DFT results

transition-state theory on optB88-vdW//r2SCAN+rVV10 run on clean (100) surface of TiN, reaction RuO4 → RuO3* + O* at a full inhibitor layer of diethyl sulfide (bound by Et2S → C2H5S* + C2H5*; 2.2 per nm²), lateral cell area 1.78 nm², under 10 Pa of gas (remark: not checked against measurements; an unconfirmed saddle; other bonds change too; with estimated vibrations) finished: log10 of the backward rate constant (s⁻¹) at 250 °C = 5.8, base-10 logarithm of the reactive sticking coefficient, 250 °C = 0.0